Simulation summary

When the calcium lead tin oxide Ca2PbSnO6 in #14 is calculated with SevenNet-0+D3(BJ) (machine-learned potential), the atomic volume is 13 Å³/atom.